DFT results

We ran r2SCAN on YMgCrS₄ in Imma (evaluated at temperature T = 300 K) and found that its median mean free path (MFP) of heat-conducting phonons is 120 nm, its median heat-carrier speed is 2.8 km s⁻¹ and its median phonon scattering time for heat-carrying modes is 32 ps.
When conduction electrons in PbSbF₇ in P-1 is calculated with r2SCAN+SOC, the (S²σ/τ)_max at T = 300 K is 5.9 ×10¹⁰ W/(m K² s), the (S²σ/τ)_max at T = 600 K is 15 ×10¹⁰ W/(m K² s) and the (S²σ/τ)_max at T = 900 K is 21 ×10¹⁰ W/(m K² s).
When Ba2YVO6 in Fm-3m (at 300 K) is calculated with r2SCAN, the 3rd-order/2nd-order force ratio in percent for thermal displacements with classical statistics is 14, the four-phonon share of heat-carrying phonon scattering in per cent is 13 and the coherence contribution to lattice thermal conductivity in percent is 13.
We ran r2SCAN on K₂ReH₉ in P-62m (remark: signs depend on the cell's orientation) and found that its clamped-ion electro-optic coefficient r11 is 0.04 pm/V.
When Ba₃CaIrO₆ in R-3c is calculated with PBEsol+U, the strongest IR peak position is 492 cm⁻¹, the IR intensity of the most intense mode is 1561 km/mol, the total infrared intensity is 7607 km/mol and the frequency of the highest polar LO mode is 564 cm⁻¹.
We ran r2SCAN on Lu₃BiO₃ in C2/m and found that its d_NN(Lu–O) is 2.16 angstrom and its d_NN(Lu–Bi) is 3.14 angstrom.
We ran PBEsol+SOC on Sr₂Ca₆Ir in Fm-3m and found that its resistivity temperature coefficient α at 300 K is 0.35 % per K, its ρ(77 K) is 5.8 μΩ cm, its 8 nm wire resistivity at 300 K along the best of three axes is 61 μΩ cm, its electronic mean free path λ at T = 300 K weighted by contribution to the current is 12 nm, its transport relaxation time τ_tr (Drude model, 300 K) is 32 fs and its electronic thermal conductivity from the Wiedemann–Franz law at 300 K is 26 W/m-K.
We ran r2SCAN+SOC on hole-type charge carriers in La₃RhO₆ in R-3 (remark: The undoped crystal's own electrons and holes change the coefficient by 10 μV/K or more up to 10¹⁸ per cm³ at 900 K, and the second set's often at heavier doping and lower temperature too. Those values hang on the gap, and on giving electrons and holes the same relaxation time. r2SCAN usually makes a gap too narrow. HSE06 gives these bands a gap of 3.23 eV; The holes are so heavy that they may hop rather than move in bands, which the calculation assumes) and found that its thermoelectric power at 600 K and a carrier density of 1e+18 cm⁻³ is 787 uV/K, its thermoelectric power at 600 K and a carrier density of 1e+19 cm⁻³ is 588 uV/K, its thermoelectric power at 600 K and a carrier density of 1e+20 cm⁻³ is 390 uV/K and its thermoelectric power at 600 K and a carrier density of 1e+21 cm⁻³ is 188 uV/K.
We ran r2SCAN+SOC on BaCaMgAs₂ in Cmc2₁ (remark: The undoped crystal's own electrons and holes change the coefficient by 10 μV/K or more up to 10¹⁸ per cm³ at 900 K, and the second set's often at heavier doping and lower temperature too. Those values hang on the gap, and on giving electrons and holes the same relaxation time. r2SCAN usually makes a gap too narrow. HSE06 gives these bands a gap of 1.19 eV) and found that its intrinsic electrical conductivity divided by the relaxation time at 600 K is 0.00031 ×10¹⁸ per Ω m s and its intrinsic electrical conductivity divided by the relaxation time at 900 K is 0.013 ×10¹⁸ per Ω m s.
We ran r2SCAN+rVV10 and r2SCAN on Al2Te5 in Cmc21 and found that its maximum longitudinal piezoelectric coefficient e_33* is 0.80 C/m², its maximum longitudinal piezoelectric strain coefficient is 57.9 pC/N, its largest shear component of the piezoelectric strain tensor is 148 pC/N, its hydrostatic charge coefficient d_h (absolute value) is 3.0 pC/N, its max. longitudinal piezo voltage constant g is 133 mV m/N and its maximum k_t² is 4.5 %.
We ran r2SCAN on V₃C₂ in R-3c and found that its ħΩ_p is 3.7 eV, its rms Fermi velocity √⟨v_F²⟩ is 0.27 ×10⁶ m/s, its logarithmic average phonon frequency ω_log is 30 meV, its λ-weighted rms phonon frequency √⟨ω²⟩ is 40 meV, its Eliashberg function moment 2∫ω α²F(ω) dω is 1200 meV² and its phonon energy ħω where cumulative λ(ω) reaches λ/2 is 27 meV.
We ran r2SCAN+SOC on C₇H₉N₂NaO₆ in P-1 (remark: The undoped crystal's own electrons and holes change the coefficient by 10 μV/K or more up to 10¹⁸ per cm³ at 900 K, and the second set's often at heavier doping and lower temperature too. Those values hang on the gap, and on giving electrons and holes the same relaxation time. r2SCAN usually makes a gap too narrow. HSE06 gives these bands a gap of 2.17 eV; The holes are so heavy that they may hop rather than move in bands, which the calculation assumes) and found that its intrinsic electrical conductivity divided by the relaxation time at 900 K is 0.0015 ×10¹⁸ per Ω m s.
We ran r2SCAN+SOC on electrons in Ba4SeS3 in Cmmm and found that its thermoelectric power at 300 K and a carrier density of 1e+18 cm⁻³ is -502 uV/K, its thermoelectric power at 300 K and a carrier density of 1e+19 cm⁻³ is -306 uV/K, its thermoelectric power at 300 K and a carrier density of 1e+20 cm⁻³ is -129 uV/K and its thermoelectric power at 300 K and a carrier density of 1e+21 cm⁻³ is -32 uV/K.
We ran r2SCAN+SOC on AsTeS₂ in P1 (remark: The undoped crystal's own electrons and holes change the coefficient by 10 μV/K or more up to 10¹⁸ per cm³ at 900 K, and the second set's often at heavier doping and lower temperature too. Those values hang on the gap, and on giving electrons and holes the same relaxation time. r2SCAN usually makes a gap too narrow. HSE06 gives these bands a gap of 1.45 eV) and found that its 600 K intrinsic carrier concentration is 5.4e+15 cm^-3 and its 900 K intrinsic carrier concentration is 3.1e+17 cm^-3.
We ran r2SCAN+U on Ba4FeRuO8 in Cmmm (at 600 K) and found that its lattice contribution to the thermal conductivity along a within one grain of size 100 nm is 2.3 W/m-K, its κ_L ∥ b (within one 100 nm grain) is 1.5 W/m-K and its lattice thermal conductivity along the c axis within a single 100 nm grain is 2.3 W/m-K.
We ran r2SCAN+rVV10 on Sr₆TeSe₂S₃ in C2/m (evaluated at temperature T = 300 K) and found that its lattice thermal conductivity κ_L is 5.0 W/m-K, its lattice thermal conductivity κ_l in the absence of isotopic disorder is 5.1 W/m-K, its lattice thermal conductivity κ_L for 100 nm grains is 3.0 W/m-K, its thermal diffusivity of the lattice is 3.8 mm²/s, its constant-volume heat capacity is 1.33 MJ/(m³ K) and its heat-capacity-weighted anharmonic linewidth-to-frequency ratio in percent is 1.2.
When Pt₂Te₃ in R-3m (evaluated at temperature T = 600 K) is calculated with r2SCAN+rVV10, the 3rd-order/2nd-order force ratio in percent for thermal displacements with classical statistics is 25, the four-phonon share of heat-carrying phonon scattering in per cent is 12 and the coherence contribution to lattice thermal conductivity in percent is 3.
When Cu₂CoSiO₅ in C2/m is calculated with r2SCAN+U, the 1D u_rms(Cu) at 0 K is 0.042 angstrom, the 1D u_rms(Co) at 0 K is 0.044 angstrom, the 1D u_rms(Si) at 0 K is 0.041 angstrom and the 1D u_rms(O) at 0 K is 0.055 angstrom.
We ran r2SCAN on half-Heusler NbRuSb and found that its c_V(298 K) is 0.221 kJ/(kg K).
We ran r2SCAN on Na₂Cr₂TiS₆ in C2/m (evaluated at temperature T = 600 K) and found that its frequency ω at which the normalized cumulative κ_L reaches 50% is 69 cm⁻¹ and its frequency ω at which the normalized cumulative κ_L reaches 90% is 182 cm⁻¹.
We ran r2SCAN+rVV10 on ordered W₀.₅Mo₀.₅S₂ in P-3m1 (evaluated at temperature T = 600 K) and found that its 50% thermal conductivity accumulation frequency at 100 nm grain size is 116 cm⁻¹ and its 90% thermal conductivity accumulation frequency at 100 nm grain size is 167 cm⁻¹.
We ran r2SCAN+SOC on hole-type charge carriers in KAs₄O₆Br in P6/mmm and found that its thermoelectric power at 300 K and a carrier density of 1e+18 cm⁻³ is 621 uV/K, its thermoelectric power at 300 K and a carrier density of 1e+19 cm⁻³ is 424 uV/K, its thermoelectric power at 300 K and a carrier density of 1e+20 cm⁻³ is 232 uV/K and its thermoelectric power at 300 K and a carrier density of 1e+21 cm⁻³ is 75 uV/K.
We ran r2SCAN+U on SrZnCoF₆ in P-31c and found that its Sr-projected ⟨ω_ph⟩ is 137 cm⁻¹, its Zn-projected ⟨ω_ph⟩ is 192 cm⁻¹, its Co-projected ⟨ω_ph⟩ is 220 cm⁻¹ and its F-projected ⟨ω_ph⟩ is 269 cm⁻¹.
When SrZr(BO₃)₂ in R-3 (evaluated at temperature T = 600 K) is calculated with r2SCAN, the lattice thermal conductivity κ_L in the a direction is 2.8 W/m-K, the lattice contribution to the b-axis thermal conductivity is 2.8 W/m-K and the κ_ph ∥ c is 1.8 W/m-K.